First-principles data

| formula | symmetry | theory | shear elastic modulus [GPa] | elastic modulus [GPa] |
|---|---|---|---|---|
| Ba3Ca4H12BrCl | P-6 | r²SCAN | 27 | 65 |
| FeAl2Te4 | R-3m | r2SCAN+rVV10 | 18 | 44 |
| S4Sc5Si | I4/m, tetragonal | r²SCAN | 64 | 157 |
| HfNO3Ta | P21/c, monoclinic | r²SCAN | 123 | 318 |
| O15Sn4Zr5 | P-1, triclinic | r²SCAN | 48 | 127 |
| AsPScZr | P4/nmm, tetragonal | r2SCAN+rVV10 | 75 | 186 |
| CuP31Si8Sn8Zn16 | P1, triclinic | r²SCAN | 44 | 112 |
| Bi10MnTe7 | C2/m, monoclinic | r2SCAN+rVV10 | 21 | 53 |
| Ir4MgNiZn2 | Pmn21, orthorhombic | r²SCAN | 105 | 273 |
| In2KLa2N3Y2 | R-3m, rhombohedral | r²SCAN | 27 | 71 |
| Cu2In3Sr3 | C2/m, monoclinic | r²SCAN | 18 | 46 |
| As2HgSn6 | Fd-3m, cubic | r²SCAN | 21 | 53 |
| PdRuSi2 | P21, monoclinic | r²SCAN | 87 | 230 |
| B3FN2O | Pnma, orthorhombic | r2SCAN+D4 | 35 | 87 |
| F20Ga9H10O10Tl | P-1, triclinic | r²SCAN | 50 | 122 |
| Cd3F4HgO2 | Ibca, orthorhombic | r2SCAN+rVV10 | 20 | 56 |